Within r²SCAN on r²SCAN+rVV10 geometries, one CO molecule in hydrogenated amorphous silicon nitride (SiN:H) with 20% H (modelled as Si44N62H26) (at one cell's bottleneck, in a ring of 6 Si and 6 N atoms, centred 0.84 Å from the nearest atom of the undisturbed glass, closest contact C to H 1.89 Å) (remark: not checked against measurements; the glass is a bond-switching model; for the intact gas, which may also react with the glass) is found to have a barrier to permeation (highest point of the easiest path through the glass, relative to the free gas) of 3.75 eV and a barrier to diffusion (highest point of the easiest path through the glass, relative to the lowest site) of 3.92 eV.
One CH4 molecule in hydrogenated amorphous silicon carbonitride (a-SiCN:H, 39 at.% H, Si36N22C28H54 cell) (at one cell's bottleneck, in a ring of 13 Si, 10 C and 3 N atoms, centred 1.67 Å from the nearest atom of the undisturbed glass, closest contact H to H 1.75 Å) was studied in PBE0-D3(BJ) on r²SCAN+rVV10 geometries (remark: not checked against measurements; the glass is a bond-switching model), where its barrier to permeation (highest point of the easiest path through the glass, relative to the free gas) equals 0.70 eV and its barrier to diffusion (highest point of the easiest path through the glass, relative to the lowest site) equals 1.00 eV.
One triplet O2 molecule in hydrogenated amorphous silicon carbonitride (a-SiCN:H, 21 at.% H, Si46N32C26H28 cell) (at one cell's bottleneck, in a ring of 11 Si, 7 C and 4 N atoms, centred 1.83 Å from the nearest atom of the undisturbed glass, closest contact O to H 1.95 Å) was studied in PBE0-D3(BJ) on r²SCAN+rVV10 geometries (remark: not checked against measurements; the glass is a bond-switching model; the search can miss sites where the gas takes an electron or reacts; for the intact gas, which may also react with the glass), where its barrier to permeation (highest point of the easiest path through the glass, relative to the free gas) equals 0.42 eV and its barrier to diffusion (highest point of the easiest path through the glass, relative to the lowest site) equals 0.61 eV.
One H2 molecule in phosphosilicate glass (P/Si molar ratio 0.125, simulated as Si32P4O74) (at one cell's bottleneck, in a ring of 6 Si and 6 O atoms, centred 2.15 Å from the nearest atom of the undisturbed glass, closest contact H to O 2.25 Å) was studied in r²SCAN+rVV10 (remark: not checked against measurements; the glass is a bond-switching model), where its barrier to permeation (highest point of the easiest path through the glass, relative to the free gas) equals 0.42 eV, its barrier to diffusion (highest point of the easiest path through the glass, relative to the lowest site) equals 0.57 eV and its zero-point correction to the barrier to permeation equals 0.15 eV.
One Ar atom in amorphous Al3O3N (at one cell's bottleneck, in a ring of 5 Al, 1 N and 4 O atoms, centred 1.76 Å from the nearest atom of the undisturbed glass, closest contact Ar to O 2.42 Å) was studied in rev-vdW-DF2 on r²SCAN+rVV10 geometries (remark: not checked against measurements; a learned potential made the glass; bonds of the glass change), where its barrier to permeation (highest point of the easiest path through the glass, relative to the free gas) equals 4.89 eV and its barrier to diffusion (highest point of the easiest path through the glass, relative to the lowest site) equals 3.26 eV.
One N2 molecule in amorphous Al2O3 (at one cell's bottleneck, centred 1.42 Å from the nearest atom of the undisturbed glass, closest contact N to Al 1.99 Å) was studied in r²SCAN on r²SCAN+rVV10 geometries (remark: not checked against measurements; a learned potential made the glass; bonds of the glass change; for the intact gas, which may also react with the glass; one of the path's saddles is unconfirmed, so the barrier may be too low; a lower path may be missing), where its barrier to permeation (highest point of the easiest path through the glass, relative to the free gas) equals 4.70 eV and its barrier to diffusion (highest point of the easiest path through the glass, relative to the lowest site) equals 2.95 eV.
Within rev-vdW-DF2 on r²SCAN+rVV10 geometries, one Ar atom in non-crystalline Ta2O5 (at one cell's bottleneck, in a ring of 5 Ta and 5 O atoms, centred 1.99 Å from the nearest atom of the undisturbed glass, closest contact Ar to O 2.47 Å) (remark: not checked against measurements; a learned potential made the glass; bonds of the glass change) is found to have a barrier to permeation (highest point of the easiest path through the glass, relative to the free gas) of 3.38 eV and a barrier to diffusion (highest point of the easiest path through the glass, relative to the lowest site) of 3.09 eV.
One CO molecule in low-density SiO2 glass was studied in PBE0-D3(BJ) on r²SCAN+rVV10 geometries (remark: not checked against measurements; the glass is a bond-switching model), where its barrier to permeation (highest point of the easiest path through the glass, relative to the free gas, median over 5 cells) equals -0.11 eV and its barrier to diffusion (highest point of the easiest path through the glass, relative to the lowest site, median over 5 cells) equals 0.22 eV.
One triplet O2 molecule in a-SiO2 with OH:Si = 1:6 (Si36O75H6 cell) (at one cell's bottleneck, centred 0.63 Å from the nearest atom of the undisturbed glass, closest contact O to H 1.97 Å) was studied in r²SCAN+rVV10 (remark: not checked against measurements; the glass is a bond-switching model; the search can miss sites where the gas takes an electron or reacts), where its barrier to permeation (highest point of the easiest path through the glass, relative to the free gas) equals 0.68 eV, its barrier to diffusion (highest point of the easiest path through the glass, relative to the lowest site) equals 1.00 eV and its zero-point correction to the barrier to permeation equals 0.03 eV.
One NH3 molecule in non-crystalline silicon oxycarbide containing 9 atom % C but no H (simulation cell Si42C10O64) (at one cell's bottleneck, in a ring of 9 Si and 9 O atoms, centred 2.38 Å from the nearest atom of the undisturbed glass, closest contact H to O 2.22 Å) was studied in rev-vdW-DF2 on r²SCAN+rVV10 geometries (remark: not checked against measurements; the glass is a bond-switching model; for the intact gas, which may also react with the glass), where its barrier to permeation (highest point of the easiest path through the glass, relative to the free gas) equals 0.42 eV and its barrier to diffusion (highest point of the easiest path through the glass, relative to the lowest site) equals 1.66 eV.
Within rev-vdW-DF2 on r²SCAN+rVV10 geometries, one He atom in non-crystalline HfO2 (remark: not checked against measurements; a learned potential made the glass; in some cells the top is approximate, as no saddle converged) is found to have a barrier to permeation (highest point of the easiest path through the glass, relative to the free gas, median over 5 cells) of 2.14 eV and a barrier to diffusion (highest point of the easiest path through the glass, relative to the lowest site, median over 5 cells) of 1.57 eV.
One CH4 molecule in porous OSG (SiCOH) with CH3/Si = 2/3 (Si27C18O45H54 cell) (at one cell's bottleneck, centred 2.66 Å from the nearest atom of the undisturbed glass, closest contact H to H 2.25 Å) was studied in r²SCAN on r²SCAN+rVV10 geometries (remark: not checked against measurements; the glass is a bond-switching model; one of the path's saddles is unconfirmed, so the barrier may be too low), where its barrier to permeation (highest point of the easiest path through the glass, relative to the free gas) equals -0.02 eV and its barrier to diffusion (highest point of the easiest path through the glass, relative to the lowest site) equals 0.08 eV.
Within PBE0-D3(BJ) on r²SCAN+rVV10 geometries, one He atom in SiBCN (amorphous, 8 at% H, model formula Si28B24N54C8H10) (at one cell's bottleneck, in a ring of 8 Si, 3 B and 11 N atoms, centred 1.95 Å from the nearest atom of the undisturbed glass, closest contact He to H 1.99 Å) (remark: not checked against measurements; the glass is a bond-switching model) is found to have a barrier to permeation (highest point of the easiest path through the glass, relative to the free gas) of 0.21 eV and a barrier to diffusion (highest point of the easiest path through the glass, relative to the lowest site) of 0.26 eV.
One CO molecule in BPSG with an atomic ratio B:P:Si = 3:2:14 (modeled as Si28B6P4O75) (at one cell's bottleneck, in a ring of 7 Si, 2 B and 9 O atoms, centred 2.34 Å from the nearest atom of the undisturbed glass, closest contact C to O 2.61 Å) was studied in r²SCAN on r²SCAN+rVV10 geometries (remark: not checked against measurements; the glass is a bond-switching model), where its barrier to permeation (highest point of the easiest path through the glass, relative to the free gas) equals 0.68 eV and its barrier to diffusion (highest point of the easiest path through the glass, relative to the lowest site) equals 0.75 eV.
Within rev-vdW-DF2 on r²SCAN+rVV10 geometries, one H2O molecule in hydrogenated amorphous silicon, with 10% H (modelled as H12Si108) (at one cell's bottleneck, in a ring of 10 Si atoms, centred 1.92 Å from the nearest atom of the undisturbed glass, closest contact O to Si 1.86 Å) (remark: not checked against measurements; a learned potential made the glass; for the intact gas, which may also react with the glass; the gas is partly an ion, which semilocal DFT favours; a lower path may be missing) is found to have a barrier to permeation (highest point of the easiest path through the glass, relative to the free gas) of 3.17 eV and a barrier to diffusion (highest point of the easiest path through the glass, relative to the lowest site) of 3.76 eV.
One NO molecule in non-crystalline Si4O5N2 (at one cell's bottleneck, in a ring of 6 Si, 1 N and 5 O atoms, centred 1.97 Å from the nearest atom of the undisturbed glass, closest contact N to O 2.33 Å) was studied in r²SCAN on r²SCAN+rVV10 geometries (remark: not checked against measurements; a learned potential made the glass; the search can miss sites where the gas takes an electron or reacts), where its barrier to permeation (highest point of the easiest path through the glass, relative to the free gas) equals 1.54 eV and its barrier to diffusion (highest point of the easiest path through the glass, relative to the lowest site) equals 1.66 eV.
Within PBE0-D3(BJ) on r²SCAN+rVV10 geometries, one HF molecule in a-BN (sp²) (remark: not checked against measurements; the glass is a bond-switching model; for the intact gas, which may also react with the glass; may be too low, as a cell with no path isn't counted; in some cells the gas reacts beyond the saddle) is found to have a barrier to permeation (highest point of the easiest path through the glass, relative to the free gas, median over 2 cells) of 1.29 eV and a barrier to diffusion (highest point of the easiest path through the glass, relative to the lowest site, median over 2 cells) of 1.75 eV.
One Cl2 molecule in 7 at.% F-doped silica glass (SiOF) modeled as Si36F8O68 (at one cell's bottleneck, in a ring of 9 Si and 9 O atoms, centred 2.36 Å from the nearest atom of the undisturbed glass, closest contact Cl to O 2.72 Å) was studied in rev-vdW-DF2 on r²SCAN+rVV10 geometries (remark: not checked against measurements; the glass is a bond-switching model), where its barrier to permeation (highest point of the easiest path through the glass, relative to the free gas) equals 1.06 eV and its barrier to diffusion (highest point of the easiest path through the glass, relative to the lowest site) equals 1.48 eV.
One He atom in SiOCN (amorphous, 11 at% H, model formula Si40O40N18C10H14) was studied in PBE0-D3(BJ) on r²SCAN+rVV10 geometries (remark: not checked against measurements; the glass is a bond-switching model), where its barrier to permeation (highest point of the easiest path through the glass, relative to the free gas, median over 5 cells) equals 0.17 eV and its barrier to diffusion (highest point of the easiest path through the glass, relative to the lowest site, median over 5 cells) equals 0.23 eV.
Within rev-vdW-DF2 on r²SCAN+rVV10 geometries, one CO molecule in hydrogenated a-SiC containing 42 atom % H (Si40C44H60 supercell) (at one cell's bottleneck, in a ring of 12 Si and 12 C atoms, centred 1.31 Å from the nearest atom of the undisturbed glass, closest contact C to H 2.06 Å) (remark: not checked against measurements; the glass is a bond-switching model; for the intact gas, which may also react with the glass) is found to have a barrier to permeation (highest point of the easiest path through the glass, relative to the free gas) of 1.96 eV and a barrier to diffusion (highest point of the easiest path through the glass, relative to the lowest site) of 1.61 eV.
Within rev-vdW-DF2 on r²SCAN+rVV10 geometries, one Ar atom in organosilicate glass (SiCOH) with one methyl group to each Si (modelled as Si22C22O33H66) (at one cell's bottleneck, centred 1.81 Å from the nearest atom of the undisturbed glass, closest contact Ar to H 2.67 Å) (remark: not checked against measurements; the glass is a bond-switching model; the top is approximate, as no saddle converged) is found to have a barrier to permeation (highest point of the easiest path through the glass, relative to the free gas) of 0.34 eV and a barrier to diffusion (highest point of the easiest path through the glass, relative to the lowest site) of 0.56 eV.
Within PBE0-D3(BJ) on r²SCAN+rVV10 geometries, one Ne atom in non-crystalline HfSiO4 (at one cell's bottleneck, in a ring of 4 Hf, 2 Si and 6 O atoms, centred 1.99 Å from the nearest atom of the undisturbed glass, closest contact Ne to O 2.41 Å) (remark: not checked against measurements; a learned potential made the glass) is found to have a barrier to permeation (highest point of the easiest path through the glass, relative to the free gas) of 0.60 eV and a barrier to diffusion (highest point of the easiest path through the glass, relative to the lowest site) of 0.70 eV.
One CH4 molecule in organosilicate glass (SiCOH) with 25% of the bridging O atoms replaced by CH2 (Si32C16O48H32 supercell) (at one cell's bottleneck, in a ring of 8 Si, 2 C and 6 O atoms, centred 1.49 Å from the nearest atom of the undisturbed glass, closest contact H to H 2.07 Å) was studied in r²SCAN+rVV10 (remark: not checked against measurements; the glass is a bond-switching model), where its barrier to permeation (highest point of the easiest path through the glass, relative to the free gas) equals 0.81 eV, its barrier to diffusion (highest point of the easiest path through the glass, relative to the lowest site) equals 1.11 eV and its zero-point correction to the barrier to permeation equals 0.11 eV.